compound & symmetry & system & functional & surface energy [J/m2] \\
\hline
tetragonal Li₂BeSiS₄ & I-4 & (101) slab & r²SCAN & 0.6 \\
rhombohedral CsBeBr₃ & R3m & (11-23) slab & r²SCAN+rVV10 & 0.2 \\
orthorhombic Mg₃MnO₄ & Cmmm & (021) slab & r²SCAN+U & 1.0 \\
tetragonal In₂BiAs & I-42d & (110) slab & r²SCAN+rVV10 & 0.5 \\